Computed values

At the BEEF-vdW on rev-vdW-DF2 geometries level, an ordered monolayer of the carboxylic acid C13H23F3O2 (R-COOH → RCOO* + H*, R = 12,12,12-trifluorododecyl, H* on a surface anion) on bare monoclinic HfO2(-111) (remark: this kind of calculation missed its lab check) shows a most favorable packing density by energy per molecule (2.29 or 4.58) of 2.29 molecules/nm². At the BEEF-vdW on rev-vdW-DF2 geometries level, an ordered monolayer of the thiol C6H6S (R-SH → RS* + H*, R = phenyl, H* on a surface anion) on pristine Cu2O(111) (remark: this kind of calculation missed its lab check; a non-stoichiometric surface may be more stable; at one density or more, the molecules pull a cation off the surface, and may etch it; at one density or more, includes a rearrangement of the surface) shows a most favorable packing density by energy per molecule (3.23 or 4.84) of 3.23 molecules/nm². According to r2SCAN+rVV10 on rev-vdW-DF2 geometries, an ordered monolayer of the carboxylic acid C9H18O2 (R-COOH → RCOO* + ½ H2, R = octyl) on bare Mo(110) (remark: this kind of calculation missed its lab check; at one density or more, a carboxylate has bent over, and binds through its carbon too) has a most stable coverage by energy per molecule (among 3.58, 4.09 and 4.77) of 3.58 molecules/nm². According to BEEF-vdW on rev-vdW-DF2 geometries, an ordered monolayer of the carboxylic acid C13H26O2 (R-COOH → RCOO* + ½ H2, R = dodecyl) on pristine TiN(100) (remark: this kind of calculation missed its lab check) has a most stable coverage by energy per molecule (among 3.2, 3.74 and 4.48) of 4.48 molecules/nm². At the BEEF-vdW on rev-vdW-DF2 geometries level, an ordered monolayer of the carboxylic acid C11H5F17O2 (R-COOH → RCOO* + H*, R = 1H,1H,2H,2H-perfluorodecyl, H* on a surface anion) on clean anatase TiO2(101) surface (remark: this kind of calculation missed its lab check) shows a most stable coverage by energy per molecule (among 2.07, 2.58 and 3.45) of 3.45 molecules/nm². According to optB88-vdW on rev-vdW-DF2 geometries, an ordered monolayer of the amine C18H39N (R-NH2 → RNH2*, R = octadecyl) on bare (0001)-oriented cobalt surface (remark: this kind of calculation missed its lab check) has a most stable coverage by energy per molecule (among 3.81, 4.76 and 5.44) of 4.76 molecules/nm². At the optB88-vdW on rev-vdW-DF2 geometries level, an ordered monolayer of the alcohol C8H18O (R-OH → RO* + ½ H2, R = octyl) on bare (111)-oriented copper surface (remark: this kind of calculation missed its lab check) shows a most stable coverage by energy per molecule (among 3.64, 4.55 and 5.21) of 3.64 molecules/nm². At the optB88-vdW on rev-vdW-DF2 geometries level, an ordered monolayer of the thiol C12H10S (R-SH → RS* + H*, R = biphenyl-4-yl, H* on a surface anion) on pristine m-WO3(001) (remark: this kind of calculation missed its lab check; at one density or more, protons moved, so the layer isn't quite the equation's product) shows a most favorable packing density by energy per molecule (1.84 or 3.69) of 3.69 molecules/nm². At the rev-vdW-DF2 level, an ordered monolayer of the phosphonic acid C18H39O3P (R-PO(OH)2 → RPO3* + H2, R = octadecyl) on bare (110)-oriented tungsten surface (remark: this kind of calculation missed its lab check) shows a most stable coverage by energy per molecule (among 3.54, 4.04 and 4.72) of 4.72 molecules/nm². According to r2SCAN+rVV10 on rev-vdW-DF2 geometries, an ordered monolayer of the thiol C8H18S (R-SH → RS* + H*, R = octyl, H* on a surface anion) on bare rutile SnO2(110) (remark: this kind of calculation missed its lab check; sensitive to the slab's thickness; at one density or more, the slab's gap closes, so charge may pass between its sides) has a most stable coverage by energy per molecule (among 2.33, 3.11 and 4.66) of 2.33 molecules/nm². According to BEEF-vdW on rev-vdW-DF2 geometries, an ordered monolayer of the phosphonic acid C18H39O3P (R-PO(OH)2 → RPO3H* + H*, R = octadecyl, H* on a surface anion) on bare wurtzite ZnO(10-10) (remark: this kind of calculation missed its lab check; at one density or more, a proton has passed between the heads, so the equation gives their average form; at one density or more, protons moved, so the layer isn't quite the equation's product) has a most stable coverage by energy per molecule (among 2.39, 2.98 and 3.98) of 2.39 molecules/nm². According to optB88-vdW on rev-vdW-DF2 geometries, an ordered monolayer of the phosphonic acid C4H11O3P (R-PO(OH)2 → RPO3H* + ½ H2, R = butyl) on bare Au(111) (remark: this kind of calculation missed its lab check; without the herringbone reconstruction) has a most stable coverage by energy per molecule (among 3.43, 3.92 and 4.58) of 4.58 molecules/nm². According to rev-vdW-DF2, an ordered monolayer of the amine C8H19N (R-NH2 → RNH2*, R = octyl) on pristine m-ZrO2(-111) (remark: this kind of calculation missed its lab check) has a most favorable packing density by energy per molecule (2.25 or 4.51) of 2.25 molecules/nm². According to r2SCAN+rVV10 on rev-vdW-DF2 geometries, an ordered monolayer of the phosphonic acid C12H11O3P (R-PO(OH)2 → RPO3H* + ½ H2, R = biphenyl-4-yl) on bare (0001)-oriented ruthenium surface (remark: this kind of calculation missed its lab check) has a most stable coverage by energy per molecule (among 3.17, 3.97 and 4.54) of 3.97 molecules/nm². At the r2SCAN+rVV10 on rev-vdW-DF2 geometries level, an ordered monolayer of the aminosilane C14H16F17NSi (O-H* + R-SiMe2(NMe2) → O-SiMe2R* + HNMe2, R = 1H,1H,2H,2H-perfluorodecyl) on α-quartz SiO2(0001) with 9.7 geminal silanols per nm² (remark: this kind of calculation missed its lab check) shows a most stable coverage by energy per molecule (among 1.95, 2.44 and 3.25) of 1.95 molecules/nm².